Calculated properties

transition-state theory on HSE06-D3(BJ)//r2SCAN+rVV10 (no better than guessing on published processes) run on Si0.5Ge0.5(100)-(2×1), with one H on each dimer atom versus amorphous SiO2 with 4.1 OH per nm², initial uptake of HfCl4 with no inhibitor, precursor at 10 Pa (remark: r2SCAN+rVV10 missed its lab check on sticking probabilities; first steps on ideal surfaces, not a film's selectivity; one patch of a glass that a learned potential made; the limits are for a further step that takes 1 s or no time; the slab has a lower form; this approach missed its lab check on selectivity) finished: lower bound on the uptake rate ratio of hydrogen-terminated SiGe to SiO2 at 150 °C (in orders of magnitude) = -12.2, lower bound on the uptake rate ratio of hydrogen-terminated SiGe to SiO2 at 250 °C (in orders of magnitude) = -10.5, lower bound on the uptake rate ratio of hydrogen-terminated SiGe to SiO2 at 350 °C (in orders of magnitude) = -9.3, upper bound of the log10 uptake rate on hydrogen-terminated SiGe relative to SiO2 at 150 °C = -9.9, upper bound of the log10 uptake rate on hydrogen-terminated SiGe relative to SiO2 at 250 °C = -8.9, upper bound of the log10 uptake rate on hydrogen-terminated SiGe relative to SiO2 at 350 °C = -8.1